Calculated properties

When a neutral V_Ga center in trigonal Al5Ga (P-3m1, trigonal) (24-atom supercell, Ga-rich conditions) is calculated with DFT (r2SCAN), the energy of formation is 0.04 eV. When orthorhombic Al3F18Gd2La (Immm, orthorhombic) is calculated with SevenNet-0 (machine-learned potential), the largest normal-mode wavenumber at the simulation cell's Brillouin-zone center is 655.4 cm^-1 and the ΔE_mix vs. Fm-3m LaAlF6 and Fm-3m GdAlF6 is 2.119 meV/atom. When the (010) surface plane of orthorhombic AuInLa3Mg2Pt2 (Amm2, orthorhombic) (13.2 Å thick) is calculated with DFT-PBEsol, the theoretical bandgap energy is 0.00 eV. We ran DFT (r2SCAN) on a Pt_Ni center in rhombohedral Co3Fe3Ni2 (R-3m, rhombohedral) (Pt doping level: 12.5%) and found that its density of states N(E) averaged over approximately E_F ± 0.4 eV is 0.878 states/eV per atom, its spin polarization near E_F is -68.59 %, its cell spin magnetic moment is 61.1 μ_B and its largest on-site spin moment is 2.966 μ_B. When a neutral V_W center in trigonal InO8ScW2 (P-3m1, trigonal) (36-atom supercell, referenced to the pure elements) is calculated with optB86b-vdW (remark: doubtful: it includes the strain energy of another functional's geometry), the energy of formation is 4.29 eV. When a Cu_Fe center in orthorhombic FeNiO4Sn (Imma, orthorhombic) (1 in every 4 substituted) is calculated with DFT (r2SCAN), the spin polarization near E_F is -61.98 %, the cell spin magnetic moment is 5.012 μ_B and the largest on-site spin moment is 3.564 μ_B. We ran MACE-MPA-0 (machine-learned potential) on a neutral V_P center (site 6 of 7) in monoclinic AlAsGa7P7 (Cm, monoclinic) (32-atom supercell, referenced to the pure elements) and found that its energy of formation is 2.68 eV. When the (11-20) surface of Ti3Cu4Al2 (P-3m1) (4.2 Å film) is calculated with DFT-PBEsol, the electron work function is 4.38 eV. When tetragonal Al3CuFe2 (P4/mmm, tetragonal) is calculated with MACE-MPA-0 (machine-learned potential), the ΔH_f is -0.32 eV atom⁻¹. We ran r2SCAN50 on tetragonal Hg3Te4Zn (I-42m, tetragonal) and found that its theoretical widest band gap in the vicinity of the Fermi level is 2.430 eV and its theoretical energy of the lowest unoccupied state relative to the highest occupied state is 2.430 eV. We ran hybrid DFT (HSE06) on the (100) surface plane of CrB-type ScSi (Cmcm, orthorhombic) (5.9 Å thick) (remark: doubtful: it includes the strain energy of another functional's geometry) and found that its surface energy γ is 1.98 J m⁻². When Hf substituting for Ti in TiSi3C4 (Amm2) (1 in 6) is calculated with PBE0-1/3 (remark: doubtful: the cell isn't fully relaxed), the theoretical widest band gap in the vicinity of the Fermi level is 3.577 eV and the theoretical energy of the lowest unoccupied state relative to the highest occupied state is 3.577 eV. We ran DFT-PBEsol on a Pb_Mg center (6-fold site) in hexagonal Mg5Sr (P6/mmm, hexagonal) (Pb doping level: 1.67%) and found that its density of states N(E) averaged over approximately E_F ± 0.4 eV is 0.575 states/eV per atom. We ran HISS+SOC on a (110)-cut slab of InMgPt (around 11 angstroms thick, outermost indium swapped out for lead) and found that its electron work function is 4.18 eV. We ran hybrid DFT (HSE06) on MgTl2SiTe4 (I-42m) and found that its elastic constant C44 is 9.91 GPa, its Poisson's ratio from the Hill-averaged bulk and shear moduli is 0.285, its isotropic aggregate V_P is 2.389 km s⁻¹, its v_t (polycrystal) is 1.309 km s⁻¹ and its Debye temperature from elastic constants is 136.4 K. We ran hybrid DFT (HSE06) on the (010) surface plane of orthorhombic Sc6SiZn5 (Cmmm, orthorhombic) (21.0 Å thick) (remark: doubtful: it includes the strain energy of another functional's geometry) and found that its surface energy γ is 1.49 J m⁻². When a neutral Al_i center in hexagonal Al2P2Sr (P6_3/mmc, hexagonal) (40-atom supercell, referenced to the pure elements) is calculated with AM05 (remark: doubtful: it includes the strain energy of another functional's geometry), the energy of formation is 1.43 eV. We ran PBEsol+SOC on V substituting for In in CdIn2O4 (I41/amd) (1 in 8) (remark: doubtful: the moment doesn't fit the electron count, so bands are partly filled on this k-mesh) and found that its cell spin magnetic moment is 1.864 μ_B, its largest on-site spin moment is 1.667 μ_B and its largest single-atom μ_orb (magnitude) is 0.040 μ_B. We ran hybrid DFT (HSE06) on a neutral Cd_Mg center (site 2 of 3) in monoclinic Cd3Mg3S5Se (Pm, monoclinic) (24-atom supercell, referenced to the pure elements) (remark: doubtful: it includes the strain energy of another functional's geometry) and found that its energy of formation is 1.55 eV. We ran SevenNet-0 (machine-learned potential) on Fe substituting for Mn in SrMnP (P4/nmm) (1 in 8) and found that its substitution energy E_sub is 0.11 eV. We ran DFT-PBEsol on the (110) surface plane of tetragonal CoIr2Zn (P4mm, tetragonal) (7.6 Å thick) and found that its net magnetization is 0.42 μB per atom. We ran WC on the (100) surface of VRh8 (I4/mmm) (8.0 Å film) and found that its density of states N(E) averaged over approximately E_F ± 0.2 eV is 1.231 states/eV per atom. We ran OFR2 on a Sn_Zn center in orthorhombic Mg4NiZn (Fmmm, orthorhombic) (1 in every 4 substituted) (remark: doubtful: it includes the strain energy of another functional's geometry) and found that its substitution energy E_sub is -0.17 eV. When cubic Au2GaMn (Fm-3m, cubic) is calculated with PET-OMat-S (machine-learned potential) (remark: without LO-TO splitting), the highest optical phonon frequency at Γ is 157 cm^-1.